DFT results

Neutral interstitial B (B_i) in monoclinic TaNb6C3N4 (Cm) (calculated in a cell of 42 atoms) was studied in r²SCAN+SOC, where its density of states within about 0.4 eV of the Fermi energy equals 0.354 states/eV per atom.

Within BEEF-vdW, Sr2AuZn5 (P21/m) is found to have a density of states within about 0.4 eV of the Fermi energy of 0.518 states/eV per atom.

Within HSE06, F substituting for N (site 2 of 2) in Zr4AuN3 (P63/mmc) (1 in 18) is found to have a density of states within about 0.4 eV of the Fermi energy of 0.313 states/eV per atom.

Within r²SCAN+SOC, Ti substituting for Ta in rock-salt TaC (Fm-3m) (1 in 27) is found to have a density of states within about 0.4 eV of the Fermi energy of 0.280 states/eV per atom.

Within vdW-DF2, a neutral Ta vacancy in YTa2Ni9 (R-3m) (36-atom cell) is found to have a density of states within about 0.4 eV of the Fermi energy of 1.056 states/eV per atom.

A neutral missing C atom (VC) (next to 1 C) in monoclinic Si2C (disilicon carbide) (P2/m) (calculated in a cell of 24 atoms) was studied in r²SCAN, where its density of states within about 0.4 eV of the Fermi energy equals 0.174 states/eV per atom.

rhombohedral BaCa2LaAg4 (R-3m) was studied in HSEsol, where its density of states within about 0.4 eV of the Fermi energy equals 0.592 states/eV per atom.

rhombohedral Ti8SiC3 (R-3m) was studied in PBEsol, where its density of states within about 0.4 eV of the Fermi energy equals 0.699 states/eV per atom.

cubic ScTe (scandium monotelluride) (Fm-3m) was studied in PBEsol+SOC, where its density of states within about 0.4 eV of the Fermi energy equals 0.843 states/eV per atom.

A Sn atom occupying a Mg lattice site (SnMg) (site 1 of 3) in monoclinic Ca6Mg5Al (C2/m) (1/10 substitution) was studied in PBEsol, where its density of states within about 0.4 eV of the Fermi energy equals 0.700 states/eV per atom.

In substituting for Al (site 3 of 3) in RuAl6 (Cmcm) (1 in 24) was studied in OFR2, where its density of states within about 0.4 eV of the Fermi energy equals 0.278 states/eV per atom.

Within PBEsol, a neutral missing N atom (VN) in cubic Zr4BN3 (Pm-3m) (calculated in a cell of 32 atoms) is found to have a density of states within about 0.4 eV of the Fermi energy of 0.297 states/eV per atom.